Simulation summary

At the HSE06 level, Zn₃MnS₄ in No. 156 shows a band gap by HSE06 of 3.23 eV.

According to r2SCAN, G-phase Mg₆Ni₁₆Ge₇ has a net magnetic moment of 0.00 μB per atom.

At the HSE06 level, Li₂CdHfS₄ in No. 31 shows a formation energy of -1.35 eV per atom.

According to r2SCAN, RaHfN₂ in No. 129 has a net magnetic moment of 0.00 μB per atom.